1. the reaction TiCpCl3(g) + Si3H8(g) → TiSi2(s) + CpH(g) + SiCl2(g) + 3 H2(g) + HCl(g): ωB97M-V with measured sublimation enthalpies and rev-vdW-DF2's formation energy of the solid (remark: this method missed its lab check) ΔH_rxn(298 K) 1.48 eV
2. reaction WCl5(g) + 5/2 H2(g) → W(s) + 5 HCl(g): ωB97M(2) with measured sublimation enthalpies (remark: the same calculation in ωB97M-V missed its lab check) ΔH_rxn(298 K) 0.24 eV
3. reaction Ir(hfac)(CO)2(g) + 5/2 O3(g) → Ir(s) + CF3CHO(g) + 3/2 CF2O(g) + 1/2 CO2(g) + 3 CO(g) + 5/2 O2(g), hfac: hexafluoroacetylacetonate: ωB97M-V with measured sublimation enthalpies (remark: this method missed its lab check) ΔH_rxn(298 K) -8.17 eV
4. reaction Co(EtCp)2(g) + 5 CH3CH(CH3)OH(g) → Co(s) + 5 CH3C(CH3)O(g) + 7 C2H4(g): ωB97M(2) with measured sublimation enthalpies (remark: the same calculation in ωB97M-V missed its lab check) ΔH_rxn(298 K) 6.41 eV
5. reaction 5 Ti(N(CH3)2)2Cl2(g) + 3 SiCl4(g) + 6 H2(g) → Ti5Si3(s) + 10 CH3NCH2(g) + 22 HCl(g): ωB97M(2) with measured sublimation enthalpies and rev-vdW-DF2's formation energy of the solid (remark: the same calculation in ωB97M-V missed its lab check) ΔH_rxn(298 K) 30.06 eV
6. reaction Pt(CH3)2(CO)2(g) + HCOOH(g) → Pt(s) + CO2(g) + 2 CO(g) + 2 CH4(g): CCSD(T) with measured sublimation enthalpies ΔH_rxn(298 K) -1.57 eV
7. the reaction Ni(CH2CHCH2)Cp(g) + 3 Al(CH3)3(g) → NiAl(s) + Al(CH3)2Cp(g) + Al(CH2CHCH2)(CH3)2(g) + 5 CH3(g): CCSD(T) with measured sublimation enthalpies and rev-vdW-DF2's formation energy of the solid ΔH_rxn(298 K) 6.87 eV
8. the reaction 1/2 [Cu(Me-amd)]2(g) + 1/2 B2H6(g) → Cu(s) + BH2N(C(CH3)(NCH3))(CH3)(g) + 1/2 H2(g), Me-amd: N,N'-dimethylacetamidinate: CCSD(T) with measured sublimation enthalpies ΔH_rxn(298 K) -0.64 eV
9. reaction Ru(dmbd)(CO)3(g) + 6 AlH3(N(CH3)3)(g) → RuAl6(s) + 6 N(CH3)3(g) + 2 CH3CHCH2(g) + 3 CO(g) + 8 H2(g), dmbd: 2,3-dimethylbutadiene: ωB97M(2) with measured sublimation enthalpies and rev-vdW-DF2's formation energy of the solid (remark: the same calculation in ωB97M-V missed its lab check) ΔH_rxn(298 K) 1.05 eV
10. reaction 2 Ni(CH2CHCH2)Cp(g) + 7 Al(C2H5)3(g) → Ni2Al3(s) + 2 Al(CH2CHCH2)(C2H5)2(g) + 2 AlCp(g) + 17 C2H4(g) + 17/2 H2(g): CCSD(T) with measured sublimation enthalpies and rev-vdW-DF2's formation energy of the solid ΔH_rxn(298 K) 11.14 eV
11. the reaction Rh(hfac)(CO)2(g) + 1/4 CH3OH(g) → Rh(s) + Hhfac(g) + 9/4 CO(g), Hhfac: hexafluoroacetylacetone (enol), hfac: hexafluoroacetylacetonate: ωB97M-V with measured sublimation enthalpies (remark: this method missed its lab check) ΔH_rxn(298 K) 0.35 eV
12. the reaction 1/2 [CoCl2]2(g) + 22/3 SiH2Cl2(g) → CoSi2(s) + 2/3 SiCl4(g) + 14/3 SiHCl3(g) + 5 H2(g): ωB97M(2) with measured sublimation enthalpies and rev-vdW-DF2's formation energy of the solid (remark: the same calculation in ωB97M-V missed its lab check) ΔH_rxn(298 K) -3.69 eV